LaCrMnC2 (I-4m2); DFT (r2SCAN); real part of the relative permittivity at 633 nm -0.58; ε2 at 633 nm 16
W3NiIr4 (I4/mmm); DFT (r2SCAN); real part of the relative permittivity at 633 nm 6.1; ε2 at 633 nm 38
Ca2Ag3 (Cmce); DFT (r2SCAN); real part of the relative permittivity at 633 nm -12; ε2 at 633 nm 7.2
YNi4Pt (Cmmm); DFT (r2SCAN); real part of the relative permittivity at 633 nm -6.7; ε2 at 633 nm 23
TaNiCuAl (F-43m); DFT (r2SCAN); real part of the relative permittivity at 633 nm 6.6; ε2 at 633 nm 15
MgHfPt4Si2 (Amm2); DFT (r2SCAN); real part of the relative permittivity at 633 nm 7.7; ε2 at 633 nm 20
La4Zn2N (C2/m); DFT (r2SCAN); real part of the relative permittivity at 633 nm -9.2; ε2 at 633 nm 16
LaSiF (Cmcm); DFT (r2SCAN); real part of the relative permittivity at 633 nm 6.6; ε2 at 633 nm 14
Fe3Co4Rh (P4/mmm); DFT (r2SCAN); real part of the relative permittivity at 633 nm -3.8; ε2 at 633 nm 23
Cu2Ag7 (C2/m); DFT (r2SCAN); real part of the relative permittivity at 633 nm -15; ε2 at 633 nm 2.0
YPdCu2Ga4 (R-3m); DFT (r2SCAN); real part of the relative permittivity at 633 nm 1.6; ε2 at 633 nm 19
Sc5CoIr4 (P4/mmm); DFT (r2SCAN); real part of the relative permittivity at 633 nm -7.8; ε2 at 633 nm 14
Ca2Ge3 (Cmcm); DFT (r2SCAN); real part of the relative permittivity at 633 nm -1.8; ε2 at 633 nm 16
MoRu3 (Imm2); DFT (r2SCAN); real part of the relative permittivity at 633 nm 0.90; ε2 at 633 nm 47
Rb2In7Bi (P-4m2); DFT (r2SCAN); real part of the relative permittivity at 633 nm -1.2; ε2 at 633 nm 21
KHgSb (P63/mmc); r²SCAN+rVV10; real part of the relative permittivity at 633 nm 13; ε2 at 633 nm 5.8
Ba2RhAuGa (P4/nmm); DFT (r2SCAN); real part of the relative permittivity at 633 nm -5.7; ε2 at 633 nm 11
Zr5Ni2Pt (I4/mcm); DFT (r2SCAN); real part of the relative permittivity at 633 nm -4.4; ε2 at 633 nm 21
Y6AlSe3S2 (C2/m); DFT (r2SCAN); real part of the relative permittivity at 633 nm -2.1; ε2 at 633 nm 7.1
PdSn4Se3 (Pm); r²SCAN+rVV10; real part of the relative permittivity at 633 nm 7.1; ε2 at 633 nm 28
ScMgIr2 (P4/mmm); DFT (r2SCAN); real part of the relative permittivity at 633 nm -6.9; ε2 at 633 nm 17
SrRu2Al10 (Cmcm); DFT (r2SCAN); real part of the relative permittivity at 633 nm 14; ε2 at 633 nm 30
Ta3SiS6 (P63/mcm); DFT (r2SCAN); real part of the relative permittivity at 633 nm 16; ε2 at 633 nm 4.7
B2 VRu; DFT (r2SCAN); real part of the relative permittivity at 633 nm 7.9; ε2 at 633 nm 33
La2CuGa10 (I4/mmm); DFT (r2SCAN); real part of the relative permittivity at 633 nm -5.2; ε2 at 633 nm 32
Ba2Zn4Ga (P2_1/m); DFT (r2SCAN); real part of the relative permittivity at 633 nm -3.5; ε2 at 633 nm 17
ScNi2As2 (P4/nmm); DFT (r2SCAN); real part of the relative permittivity at 633 nm -4.6; ε2 at 633 nm 22
Co6Ge2C (P4/mmm); DFT (r2SCAN); real part of the relative permittivity at 633 nm 3.6; ε2 at 633 nm 23
1T''-NbTe2; r²SCAN+rVV10; real part of the relative permittivity at 633 nm 5.3; ε2 at 633 nm 13
CuAuAl2 (Pmm2); DFT (r2SCAN); real part of the relative permittivity at 633 nm -16; ε2 at 633 nm 27
SrRh2PdGa4 (R-3m); DFT (r2SCAN); real part of the relative permittivity at 633 nm -6.7; ε2 at 633 nm 14
CoIn2 (P4/mmm); DFT (r2SCAN); real part of the relative permittivity at 633 nm 2.7; ε2 at 633 nm 22